DFT results

Task: estimate the MS-PBEl result for L12 TiAl3 (space group Pm-3m).
Answer: density of states within about 0.4 eV of the Fermi level 0.523 states/eV per atom

Q: What does PBEsol give for a Sc dopant on a Ca site (Sc_Ca) in orthorhombic Ca₂MnNi₃As₄ (space group C222, no. 21) (1 out of 6)?
A: The density of states within about 0.4 eV of the Fermi level is 0.505 states/eV per atom, the spin polarisation near the Fermi level is -3.04 %, the net spin moment of the cell is 10.15 μB and the largest spin moment on one atom is 3.218 μB.

Q: What does BEEF-vdW give for La2AgGa10 (space group C2/m)?
A: The density of states within about 0.4 eV of the Fermi level is 0.333 states/eV per atom.

Q: What does r2SCAN-L give for monoclinic Sc₄SbTeSeS (space group P2/m, no. 10)?
A: The density of states within about 0.4 eV of the Fermi level is 0.524 states/eV per atom and the energy of mixing from Sc4SbTeSe2 and Sc4SbTeS2 in the P2/m structure is -7.200 meV/atom.

Task: estimate the optPBE-vdW result for a Co dopant on a Ru site (Co_Ru) in tetragonal SrRu₂GeP (space group I4mm, no. 107) (1 out of 10).
Answer: density of states within about 0.4 eV of the Fermi level 0.422 states/eV per atom

Task: estimate the PBEsol result for Sc substituting for Nb in D022 NbAl3 (space group I4/mmm) (11.1% Sc).
Answer: density of states within about 0.4 eV of the Fermi level 0.228 states/eV per atom

Task: estimate the r2SCAN result for a F dopant on an O site (F_O) (next to 1 Bi) in rhombohedral La₆BiO₁₂ (space group R3̄, no. 148) (1 out of 24).
Answer: density of states within about 0.4 eV of the Fermi level 0.713 states/eV per atom

Task: estimate the LDA result for tetragonal InAlS₂ (space group I4/mcm, no. 140).
Answer: density of states within about 0.4 eV of the Fermi level 0.107 states/eV per atom

Task: estimate the PBEsol result for orthorhombic LuPtAl (space group Pnma, no. 62).
Answer: density of states within about 0.4 eV of the Fermi level 0.469 states/eV per atom

Q: What does HSE06 give for Hg substituting for Al (next to 10 Al and 2 Ta) in TaAl7 (space group Fm-3m) (1 in 56)?
A: The density of states within about 0.4 eV of the Fermi level is 0.517 states/eV per atom.

Task: estimate the SCAN result for a neutral Zr vacancy in ZrRuAl (space group P31m) (27-atom cell).
Answer: density of states within about 0.4 eV of the Fermi level 0.617 states/eV per atom

Q: What does PBEsol give for W2IrRhNi8 (space group P-4m2)?
A: The density of states within about 0.4 eV of the Fermi level is 1.039 states/eV per atom and the energy of mixing from WRhNi4 and WIrNi4 in the F-43m structure is 0.507 meV/atom.

Task: estimate the vdW-DF3-opt2 result for La2Au2Al (space group P4/mbm).
Answer: density of states within about 0.4 eV of the Fermi level 0.726 states/eV per atom

Q: What does HSE06 give for a Mg dopant on an Ag site (Mg_Ag) in tetragonal TiAg₂Al₉ (space group P4/mmm, no. 123) (1 out of 8)?
A: The density of states within about 0.4 eV of the Fermi level is 0.332 states/eV per atom.

Q: What does r2SCAN+rVV10 give for orthorhombic Rh₅GaS₈ (space group F222, no. 22)?
A: The density of states within about 0.4 eV of the Fermi level is 0.490 states/eV per atom.

Q: What does v2-sregTM give for hexagonal Fe₃GaSi₂ (space group P6/mmm, no. 191)?
A: The density of states within about 0.4 eV of the Fermi level is 0.486 states/eV per atom, the spin polarisation near the Fermi level is -49.87 % and the largest spin moment on one atom is 1.546 μB.